formula, symmetry, system, functional, remark, result
orthorhombic CsO2Cl, Cmcm, "(100) facet, 16.2 Å thick layer", SOGGA, doubtful: it includes the strain energy of another functional's geometry, E_surf 0.19 J/m2
HfZrSi4C6, Cm, -, DFT-PBEsol, -, longitudinal sound velocity vl (polycrystalline) 7.218 km/s; polycrystalline shear wave velocity 3.452 km/s; Debye temperature from elastic constants 504.2 K
triclinic Sc8Te7Se5, P1, -, MACE-MPA-0 (machine-learned potential), -, polycrystalline shear wave velocity 2.313 km/s; Debye temperature from elastic constants 250.2 K
trigonal La3PdAl3Si2, P31m, "neutral nitrogen interstitial, 27-atom cell, μi = μi(pure element)", PET-OMat-S (machine-learned potential), -, ΔEf -1.52 eV
tetragonal KGdTe4, P4/nbm, -, DFT-r2SCAN, -, maximum local spin moment 7.095 μB
Cu2In2Sb, C2/m, -, optB86b-vdW, -, "near-Fermi-level density of states (DOS, window half-width ≈ 0.2 eV) 0.348 states/eV per atom"
orthorhombic MnAl2Ge, Cmcm, "(001) facet, 7.9 Å thick layer", DFT-HSE06, -, magnetization M 0.66 μB per atom
monoclinic LiAgSb2O4, Pm, -, SevenNet-l3i5 (machine-learned potential), doubtful: it relaxed to a cell whose proportions differ from the given one's by over 8%, mean atomic volume 17.4 Å³/atom